DFT-PBEsol predicts that the (110) surface of RhSn4 [Ccce] (5.5 Å film) has a WF of 4.40 eV.

optB88-vdW gives a (1 0 1)-oriented surface of V₄W₃ [I4/mmm] (9.1 Å film) a WF of 3.54 eV.

DFT-r2SCAN gives the (110) surface of B2 VRu [Pm-3m] (10.5 Å film) a WF of 4.67 eV.

WC predicts that a (0 0 1)-oriented surface of InTa₄ [I4/m] (6.9 Å film) has a WF of 3.80 eV.

TM predicts that a (1 0 0)-oriented surface of AuSn [Pnma] (13.0 Å film) has a WF of 4.41 eV.

DFT-PBEsol predicts that a (11-20)-oriented surface of GeInN₂Zr₄ [P-6m2] (8.1 Å film) has a WF of 3.31 eV.

MGGAC predicts that a two-dimensional structure of Se₆TaTiZr [R3] (1 layer) has a WF of 5.36 eV.

DFT-PBEsol gives the (11-20) surface of CoCu5Al [R3m] (5.1 Å film) a WF of 4.40 eV.

HISS gives a (100) film of TaWAu (about 8 Å thick, with Cu for the outermost Au) a WF of 4.03 eV.

DFT-HSE06 predicts that a (1 1 0)-oriented surface of Mo₄TaW₂ [I4mm] (11.1 Å film) has a WF of 4.63 eV.

DFT-HSE06 predicts that a (11-20)-oriented surface of C₄Nb₂TiW [R3m] (6.2 Å film) has a WF of 4.03 eV.

DFT-PBEsol predicts that a (001) thin film of GaPdSc (about 8 Å thick) has a WF of 4.36 eV.

DFT-HSE06 gives a (1 1 0)-oriented surface of IrMoTaTi [F-43m] (6.6 Å film) a WF of 4.65 eV.

DFT-r2SCAN predicts that a (11-20)-oriented surface of AuInZr [P6₃mc] (11.4 Å film) has a WF of 4.44 eV.

DFT-PBEsol gives a (1 1 0)-oriented surface of GeRhY [Pnma] (9.1 Å film) a WF of 3.69 eV.

GAM gives a (1 0 0)-oriented surface of Ni₈Sb [I4/mmm] (11.3 Å film) a WF of 4.37 eV.